Task: estimate the r2SCAN+rVV10 result for a dilute Sn solute in PtTe (R-3m) (remark: it replaces Te; with a chemical potential of -0.73 eV for the replaced atom).
Answer: solution energy referenced to the solute's elemental chemical potential -0.51 eV